Simulation summary

| Compound | System | Theory | Remark | Vacuum-level shift ΔE_vac from the unmodified surface, with the slab-interior potential as reference [eV] |
|---|---|---|---|---|
| initially bare α-Al2O3(0001), after replacing 7.3 O per nm² by 2 Cl each | 1.37 nm² cell | rev-vdW-DF2//r2SCAN+rVV10 | a rebuilt layer, which a real surface needn't reach | 3.54 |